Computed values

Compound	Case	Theory	Remark	Transition level above valence band of orthorhombic HfO2 (+2/0) [eV]	Transition level above valence band of orthorhombic HfO2 (0/-2) [eV]
O vacancy near the o-HfO2(100)/a-SiO2 interface	depth 0.4 Å in o-HfO2 (from interface 2), 2-fold Hf-coordinated site	DFT-r2SCAN	one site in one model; the same calculation in HSE06 missed its lab check	3.84	4.45